## LuO6SbZr (P312)
PBEsol results
bulk modulus B0: 156 GPa

## BiK2Na (P63/mmc)
LDA results
bulk modulus B0: 17 GPa

## FeCo2Ni2 (R3m)
MACE-MPA-0 (machine-learned potential) results
bulk modulus B0: 184 GPa

## GeMn7 (Fm-3m)
PBEsol results
remark: doubtful
bulk modulus B0: 200 GPa

## InB2NSb2 (P3m1), on the lattice of GaB2NSb2
HSE06 results
bulk modulus B0: 151 GPa

## Hg2S2Te3Zn3 (R3m)
MACE-MPA-0 (machine-learned potential) results
bulk modulus B0: 43 GPa

## Be2Cd3Te5 (R3m)
SevenNet-l3i5 (machine-learned potential) results
bulk modulus B0: 39 GPa

## Co3Mn8Nb (P3m1)
SevenNet-0 (machine-learned potential) results
bulk modulus B0: 156 GPa

## Re3Si (Fm-3m), using the Ti3Si cell parameters
r²SCAN results
bulk modulus B0: 208 GPa

## Al4NPAs2 (P-4m2)
r²SCAN results
bulk modulus B0: 98 GPa

## PtNi3Al4 (Im-3m)
MACE-MPA-0 (machine-learned potential) results
bulk modulus B0: 175 GPa

## MgLa3Fe (Pm-3m)
MACE-MPA-0 (machine-learned potential) results
bulk modulus B0: 44 GPa